Simulation summary

formula	case	method	remark	result
vitreous Si₄O₅N₂	one N2 molecule, at one cell's lowest site, centred 2.74 Å from the nearest atom of the undisturbed glass, closest contact N to O 2.71 Å, at rest	r2SCAN+rVV10	a learned potential made the glass	ω_harm of the guest (highest mode, fixed host) 2500 cm^-1; 2nd highest harmonic eigenfrequency of the guest with the glass immobilised 210 cm^-1; 3rd highest harmonic frequency of the guest (host atoms fixed) 200 cm^-1; 4th highest guest harmonic frequency in the frozen-host approximation 110 cm^-1; 5th highest guest harmonic frequency in the frozen-host approximation 110 cm^-1; 6th highest guest harmonic frequency in the frozen-host approximation 30 cm^-1
organosilicate glass (SiCOH) with CH3/Si = 2/3 (Si₂₇C₁₈O₄₅H₅₄ model)	one Ar atom, at one cell's bottleneck, centred 1.71 Å from the nearest atom of the undisturbed glass, closest contact Ar to H 2.58 Å, at the transition state	r2SCAN+rVV10	the glass is a bond-switching model	ω_harm of the guest (highest mode, fixed host) 90 cm^-1; 2nd highest harmonic eigenfrequency of the guest with the glass immobilised 60 cm^-1
ordinary-density a-SiO₂ constructed with a bond-switching algorithm	one CH4 molecule, at one cell's bottleneck, in a ring of 7 Si and 7 O atoms, centred 2.23 Å from the nearest atom of the undisturbed glass, closest contact H to O 1.95 Å, at the transition state	r2SCAN+rVV10	the glass is a bond-switching model	7th highest guest harmonic frequency in the frozen-host approximation 1370 cm^-1; 8th highest guest harmonic frequency in the frozen-host approximation 1350 cm^-1; 9th highest guest harmonic frequency in the frozen-host approximation 1320 cm^-1; 10th highest guest harmonic frequency in the frozen-host approximation 550 cm^-1; 11th highest guest harmonic frequency in the frozen-host approximation 400 cm^-1; 12th highest guest harmonic frequency in the frozen-host approximation 350 cm^-1
amorphous SiO₂ with one OH group per six Si atoms (Si₃₆O₇₅H₆ model)	one NH3 molecule, at one cell's lowest site, centred 2.26 Å from the nearest atom of the undisturbed glass, closest contact N to H 1.55 Å, at rest	r2SCAN+rVV10	the glass is a bond-switching model	7th highest guest harmonic frequency in the frozen-host approximation 560 cm^-1; 8th highest guest harmonic frequency in the frozen-host approximation 520 cm^-1; 9th highest guest harmonic frequency in the frozen-host approximation 280 cm^-1; 10th highest guest harmonic frequency in the frozen-host approximation 150 cm^-1; 11th highest guest harmonic frequency in the frozen-host approximation 150 cm^-1
amorphous HfO2	one Ar atom, at one cell's bottleneck, in a ring of 4 Hf and 4 O atoms, centred 2.03 Å from the nearest atom of the undisturbed glass, closest contact Ar to O 2.41 Å, at the transition state	r2SCAN+rVV10	a learned potential made the glass; bonds of the glass change; a lower path may be missing	ω_harm of the guest (highest mode, fixed host) 350 cm^-1; 2nd highest harmonic eigenfrequency of the guest with the glass immobilised 330 cm^-1
vitreous HfSiO₄	one Kr atom, at one cell's bottleneck, in a ring of 3 Hf, 4 Si and 7 O atoms, centred 1.6 Å from the nearest atom of the undisturbed glass, closest contact Kr to O 2.69 Å, at the transition state	r2SCAN+rVV10	a learned potential made the glass	ω_harm of the guest (highest mode, fixed host) 210 cm^-1; 2nd highest harmonic eigenfrequency of the guest with the glass immobilised 100 cm^-1
fluorosilicate glass (SiOF) with 7% F (modelled as Si36F8O68)	one H2O molecule, at one cell's lowest site, centred 2.63 Å from the nearest atom of the undisturbed glass, closest contact H to O 2.01 Å, at rest	r2SCAN+rVV10	the glass is a bond-switching model	7th highest guest harmonic frequency in the frozen-host approximation 190 cm^-1; 8th highest guest harmonic frequency in the frozen-host approximation 160 cm^-1; 9th highest guest harmonic frequency in the frozen-host approximation 120 cm^-1
silicon oxycarbide (amorphous, 9 at% C, 0 at% H, model formula Si₄₂C₁₀O₆₄)	one Cl2 molecule, at one cell's bottleneck, in a ring of 12 Si, 2 C and 10 O atoms, centred 2.88 Å from the nearest atom of the undisturbed glass, closest contact Cl to O 2.93 Å, at the transition state	r2SCAN+rVV10	the glass is a bond-switching model; for the intact gas, which may also react with the glass; the top is approximate, as no saddle converged	ω_harm of the guest (highest mode, fixed host) 560 cm^-1; 2nd highest harmonic eigenfrequency of the guest with the glass immobilised 160 cm^-1; 3rd highest harmonic frequency of the guest (host atoms fixed) 100 cm^-1; 4th highest guest harmonic frequency in the frozen-host approximation 80 cm^-1; 5th highest guest harmonic frequency in the frozen-host approximation 50 cm^-1
C₉₆H₅₄ model of a-C:H at 36 at% H	one CO molecule, at one cell's lowest site, centred 2.67 Å from the nearest atom of the undisturbed glass, closest contact O to H 2.52 Å, at rest	r2SCAN+rVV10	the glass is a bond-switching model; for the intact gas, which may also react with the glass	ω_harm of the guest (highest mode, fixed host) 2140 cm^-1; 2nd highest harmonic eigenfrequency of the guest with the glass immobilised 170 cm^-1; 3rd highest harmonic frequency of the guest (host atoms fixed) 110 cm^-1; 4th highest guest harmonic frequency in the frozen-host approximation 90 cm^-1; 5th highest guest harmonic frequency in the frozen-host approximation 80 cm^-1; 6th highest guest harmonic frequency in the frozen-host approximation 60 cm^-1
a-Si:H with C_H = 10 at.% (simulation cell: H₁₂Si₁₀₈)	one NH3 molecule, at one cell's lowest site, centred 2.64 Å from the nearest atom of the undisturbed glass, closest contact H to H 1.87 Å, at rest	r2SCAN+rVV10	a learned potential made the glass; bonds of the glass change; counted from a lower form of the glass	ω_harm of the guest (highest mode, fixed host) 3400 cm^-1; 2nd highest harmonic eigenfrequency of the guest with the glass immobilised 3360 cm^-1; 3rd highest harmonic frequency of the guest (host atoms fixed) 3280 cm^-1; 4th highest guest harmonic frequency in the frozen-host approximation 1590 cm^-1; 5th highest guest harmonic frequency in the frozen-host approximation 1560 cm^-1; 6th highest guest harmonic frequency in the frozen-host approximation 1320 cm^-1
amorphous hydrogenated silicon carbide (a-SiC:H) containing 42 at.% hydrogen (Si₄₀C₄₄H₆₀ model)	one NH3 molecule, at one cell's bottleneck, centred 1.47 Å from the nearest atom of the undisturbed glass, closest contact H to H 1.58 Å, at the transition state	r2SCAN+rVV10	the glass is a bond-switching model; a lower path may be missing	ω_harm of the guest (highest mode, fixed host) 3590 cm^-1; 2nd highest harmonic eigenfrequency of the guest with the glass immobilised 3550 cm^-1; 3rd highest harmonic frequency of the guest (host atoms fixed) 3430 cm^-1; 4th highest guest harmonic frequency in the frozen-host approximation 1630 cm^-1; 5th highest guest harmonic frequency in the frozen-host approximation 1620 cm^-1; 6th highest guest harmonic frequency in the frozen-host approximation 1170 cm^-1
vitreous Ta₂O₅	one H2O molecule, at one cell's lowest site, centred 2.3 Å from the nearest atom of the undisturbed glass, closest contact H to O 1.75 Å, at rest	r2SCAN+rVV10	a learned potential made the glass; for the intact gas, which may also react with the glass	7th highest guest harmonic frequency in the frozen-host approximation 480 cm^-1; 8th highest guest harmonic frequency in the frozen-host approximation 270 cm^-1; 9th highest guest harmonic frequency in the frozen-host approximation 190 cm^-1
Si₄₄N₆₂H₂₆ supercell representing amorphous SiN:H with 20 at% H	one NO molecule, at one cell's bottleneck, in a ring of 9 Si and 9 N atoms, centred 1.69 Å from the nearest atom of the undisturbed glass, closest contact O to H 1.93 Å, at the transition state	r2SCAN+rVV10	the glass is a bond-switching model; the search can miss sites where the gas takes an electron or reacts; for the intact gas, which may also react with the glass	ω_harm of the guest (highest mode, fixed host) 1810 cm^-1; 2nd highest harmonic eigenfrequency of the guest with the glass immobilised 350 cm^-1; 3rd highest harmonic frequency of the guest (host atoms fixed) 290 cm^-1; 4th highest guest harmonic frequency in the frozen-host approximation 240 cm^-1; 5th highest guest harmonic frequency in the frozen-host approximation 170 cm^-1
amorphous SiOCN with 11 at.% H (Si₄₀O₄₀N₁₈C₁₀H₁₄ model)	one CH4 molecule, at one cell's lowest site, centred 2.6 Å from the nearest atom of the undisturbed glass, closest contact H to H 2.35 Å, at rest	r2SCAN+rVV10	the glass is a bond-switching model	13th highest guest harmonic frequency in the frozen-host approximation 90 cm^-1
amorphous Al3O3N	one H2O molecule, at one cell's lowest site, centred 1.6 Å from the nearest atom of the undisturbed glass, closest contact H to O 1.52 Å, at rest	r2SCAN+rVV10	a learned potential made the glass; bonds of the glass change; for the intact gas, which may also react with the glass	ω_harm of the guest (highest mode, fixed host) 3080 cm^-1; 2nd highest harmonic eigenfrequency of the guest with the glass immobilised 2760 cm^-1; 3rd highest harmonic frequency of the guest (host atoms fixed) 1630 cm^-1; 4th highest guest harmonic frequency in the frozen-host approximation 1040 cm^-1; 5th highest guest harmonic frequency in the frozen-host approximation 950 cm^-1; 6th highest guest harmonic frequency in the frozen-host approximation 850 cm^-1
phosphosilicate glass (P/Si molar ratio 0.125, simulated as Si₃₂P₄O₇₄)	one CO molecule, at one cell's lowest site, centred 3.05 Å from the nearest atom of the undisturbed glass, closest contact O to O 3.08 Å, at rest	r2SCAN+rVV10	the glass is a bond-switching model	ω_harm of the guest (highest mode, fixed host) 2190 cm^-1; 2nd highest harmonic eigenfrequency of the guest with the glass immobilised 120 cm^-1; 3rd highest harmonic frequency of the guest (host atoms fixed) 110 cm^-1; 4th highest guest harmonic frequency in the frozen-host approximation 90 cm^-1; 5th highest guest harmonic frequency in the frozen-host approximation 70 cm^-1; 6th highest guest harmonic frequency in the frozen-host approximation 30 cm^-1